First-principles data

Compound & Space group & Functional & G-modulus [GPa] & Elastic modulus (E) [GPa] \\
\hline
LiSb$_{3}$Te$_{2}$ & P$\bar{3}$m1, #164 & PBEsol & 26 & 65 \\
CdBi$_{6}$Te$_{4}$ & P$\bar{3}$m1, #164 & r2SCAN+rVV10 & 11 & 31 \\
Ag$_{2}$Ge$_{2}$Sb$_{2}$Se$_{5}$S & Pc, #7 & r2SCAN & 14 & 36 \\
CoBO$_{3}$ & R$\bar{3}$c, #167 & r2SCAN+U+rVV10 & 164 & 404 \\
Mo$_{3}$KSe$_{3}$ & P6$_{3}$/m, #176 & r2SCAN & 20 & 51 \\
Li17Mg5Pd7Ge7Te4 & R3m & r2SCAN+rVV10 & 29 & 74 \\
CuAsS$_{2}$ & Pnma, #62 & r2SCAN & 27 & 66 \\
Ga2GeAs2 & R3m & r2SCAN & 49 & 119 \\
K3LiFeH6 & R-3c & r2SCAN+rVV10 & 21 & 51 \\
Sn$_{7}$Au$_{6}$Si$_{3}$P$_{12}$ & Cmm2, #35 & r2SCAN+rVV10 & 37 & 96 \\
niobium subnitride & Pnnm, #58 & r2SCAN & 130 & 336 \\
SbAs & Pnma & r2SCAN & 15 & 38 \\
AlCu$_{2}$Te$_{2}$I & I$\bar{4}$m2, #119 & r2SCAN & 23 & 59 \\
dicalcium lead tetraoxide & P$\bar{6}$2m, #189 & r2SCAN & 56 & 145 \\
Zr$_{4}$ScB$_{4}$C$_{3}$ & P$\bar{3}$m1, #164 & PBEsol & 189 & 441 \\
TiSc$_{14}$S$_{18}$ & C2/m, #12 & r2SCAN & 59 & 144 \\
MgPb$_{4}$Se$_{5}$ & C2/m, #12 & r2SCAN+rVV10 & 29 & 74 \\
CdTlRbSe$_{3}$ & C2/c, #15 & r2SCAN+rVV10 & 9 & 24 \\
ordered Sr$_{0.25}$Ca$_{0.75}$Te & Pm$\bar{3}$m, #221 & r2SCAN & 25 & 62 \\
MoSiP2S & P3m1 & r2SCAN+rVV10 & 37 & 92 \\
V$_{2}$GaNa$_{3}$O$_{4}$ & R$\bar{3}$m, #166 & r2SCAN & 44 & 113 \\
Sc$_{4}$Sr$_{3}$O$_{8}$ & R$\bar{3}$m, #166 & r2SCAN & 81 & 202 \\
CsGe2I6 & Fm-3m & r2SCAN & 12 & 30 \\
CrRh3O6 & R-3 & r2SCAN & 111 & 290 \\
Zn$_{2}$Cd$_{3}$Hg$_{3}$S$_{8}$ & R3m, #160 & r2SCAN+rVV10 & 18 & 50 \\
Hg$_{2}$KF$_{5}$ & P2$_{1}$/c, #14 & r2SCAN & 20 & 53 \\
Ta$_{3}$Ti & R3m, #160 & PBEsol & 51 & 141 \\
Ga$_{8}$Rh & I4/mcm, #140 & r2SCAN & 32 & 86 \\
LiNaB$_{2}$C$_{2}$ & P$\bar{6}$m2, #187 & r2SCAN & 127 & 298 \\
Ruddlesden-Popper ZrBa$_{2}$O$_{4}$ & I4/mmm, #139 & r2SCAN & 59 & 152 \\
ordered Mg$_{0.75}$Cd$_{0.25}$Po & P$\bar{4}$3m, #215 & r2SCAN+rVV10 & 11 & 30 \\
Hf$_{12}$MgLi$_{3}$N$_{16}$ & Amm2, #38 & r2SCAN & 185 & 446 \\